With PBE, we obtain for a fcc Ni(001) slab (thickness t = 8.7 Å) a density of states within about 0.2 eV of the Fermi energy of 1.645 states/eV per atom, a spin polarization P close to the Fermi level of -79.88 % and a largest on-site spin moment of 0.779 μB.
Calculations on Al3InAs2Sb2 (space group Pm) with PBEsol yield an Al–neighbour distance averaged over the 4 closest atoms of 2.574 Å.
Calculations on ZnCdSSe (space group Pmc2_1) with PBEsol yield a mean atomic volume of 23.4 Å3/atom.
Calculations on InScO3 (space group R3c) with MACE-MPA-0 (machine-learned potential) (remark: without LO-TO splitting) yield a highest Γ-point phonon frequency of 606 cm^-1.
With r²SCAN, we obtain for As substituting for P (site 7 of 8) in YTh3P8 (space group Pm) (1 in 16) a unit cell dimension a of 7.079 Å, a unit-cell parameter b of 3.825 Å, a unit-cell parameter c of 9.528 Å, an average distance from the impurity site to the 7 nearest atoms of 2.978 Å and a change in cell volume per atom of 0.643 %.
With PBEsol, we obtain for a NiZrSi2(010) slab (space group Pmn2_1) (thickness t = 11.3 Å) a work function φ of 3.37 eV.
With r²SCAN, we obtain for Mo2ZrN3 (space group Cmc2_1) an enthalpy of formation of -0.90 eV/atom.
With PBE+D3, we obtain for Cd4Se3S (space group P-43m) a B0 of 53 GPa.
With r²SCAN, we obtain for MoW (space group Pmm2) a density of states within about 0.2 eV of the Fermi energy of 0.488 states/eV per atom.
With PET-OMAD-S (machine-learned potential), we obtain for a Sb4SeTe5(010) slab (space group C2/m) (thickness t = 4.2 Å) a surface energy per unit area of 0.24 J/m2.
Calculations on an YKS2(11-20) slab (space group R-3m) (thickness t = 6.1 Å) with HSE06 yield a computed smallest valence-to-conduction band gap at the same k-point of 2.819 eV.
With SCAN, we obtain for substitutional lead on the scandium site (site 1 of 2) in In2Sc3N5 (space group C2/m) (1 out of 9) (remark: doubtful) a total spin magnetic moment of the cell of 0.926 μB.
Calculations on a rock-salt ScN(001) slab (space group Fm-3m) (thickness t = 11.3 Å) with LAK yield an electron affinity (EA) of 3.24 eV.
With PBE+D3(BJ), we obtain for a HgCd2Be2Te5(11-20) slab (space group R3m) (thickness t = 8.6 Å) an electron affinity (EA) of 3.31 eV.
With r²SCAN, we obtain for bcc In (remark: doubtful) a density of states within about 0.4 eV of the Fermi energy of 0.550 states/eV per atom.
Calculations on a LiBaTeF(100) slab (space group P4/nmm) (thickness t = 8.9 Å) with PBE0@PBE yield an electron affinity (EA) of 1.40 eV.
With r²SCAN, we obtain for an AlSc3N4(010) slab (space group C2/m) (thickness t = 6.2 Å) (remark: doubtful: the cells may differ in a second way, such as a distortion that only some of them made, so their differences needn't come from the stated change) a surface energy per unit area of 2.62 J/m2.
Calculations on Cd3GeS4 (space group R3m) with MACE-MPA-0 (machine-learned potential) yield a Debye temperature ΘD from the average sound velocity of 234.7 K.
With PBEsol, we obtain for a two-dimensional (2D) nanosheet of Bi2MnTe4 a unit cell dimension a of 4.251 Å and a separation of the outermost nuclei along the surface normal of 10.76 Å.
With PET-OMat-S (machine-learned potential), we obtain for In3As2Sb (space group P3m1) a mean atomic volume of 31.9 Å3/atom.
Calculations on a neutral antimony vacancy in Al3As2Sb (space group Imm2) (30 atoms per supercell) with AM05 (remark: doubtful: the moment doesn't fit the electron count, so bands are partly filled on this k-mesh) yield a total spin magnetic moment of the cell of 0.556 μB and a largest on-site spin moment of 0.135 μB.
Calculations on substitutional tellurium on the selenium site (next to 3 In) in GaInSe2 (space group R3m) (1 out of 14) with PBEsol+D3 (remark: doubtful: it includes the strain energy of another functional's geometry) yield a substitutional energy of 0.66 eV.
With LDA, we obtain for a neutral nitrogen vacancy (site 1 of 6) in Al3Ga2InN6 (space group P1) (24 atoms per supercell, pure elements as reference) (remark: doubtful: it includes the strain energy of another functional's geometry) an E_form of 4.47 eV.
With MACE-MPA-0 (machine-learned potential), we obtain for YCd4SbSO3 (space group P4mm) an enthalpy of formation of -1.10 eV/atom.